Simulation summary

beta-quartz SiO2, -0.75% (10-10) biaxial strain / PBE+D3(BJ) / energy relative to the unstrained cell 1.125 meV/atom / mean in-plane stress, positive in tension -1.549 GPa
FeB-type TiB, +1% equibiaxial strain in (001), other strain components zero / PET-OMat-S (machine-learned potential) / energy relative to the unstrained cell 3.274 meV/atom / mean in-plane stress, positive in tension 4.815 GPa